{"formula": "Ba2GaN4V", "sg": "Cmc21", "xc": "r²SCAN", "magnetization M [μB/atom]": 0.00}
{"formula": "Cu2MoO4", "sg": "C2/c", "xc": "r2SCAN+U", "magnetization M [μB/atom]": 0.00}